amorphous SiO2 with 4.1 OH per nm², reaction O-H* + Ru(EtCp)2 → O-Ru(EtCp)* + EtCpH (Ru(EtCp)2 = bis(ethylcyclopentadienyl)ruthenium) at a full inhibitor layer of benzotriazole (bound by benzotriazole + OH* → C6H4N3* + H2O; 2.1 per nm²), less one molecule per cell,, 1.45 nm² cell, gas at 10 Pa | transition-state theory on r2SCAN+rVV10 (remark: not checked against measurements; one patch of a glass that a learned potential made; the reference layer relaxed to a lower form; the slab has a lower form; with estimated vibrations) | log₁₀ of the net reaction rate per surface site (s⁻¹) at 150 °C, side reactions ignored: -14.0 | log₁₀ of the net reaction rate per surface site (s⁻¹) at 250 °C, side reactions ignored: -10.5 | log₁₀ of the net reaction rate per surface site (s⁻¹) at 350 °C, side reactions ignored: -8.2